Calculated properties

[DFT-PBEsol] Al3Ag7Ca2 (P2/m), neutral Ca antisite on the Ag site (CaAg) (site 2 of 5), 24-atom cell: density of states within about 0.4 eV of the Fermi level = 0.401 states/eV per atom
[DFT-r2SCAN] L21 FeCo2Si, Rh at the Co position (RhCo), 1 in 16: substitution energy = -0.01 eV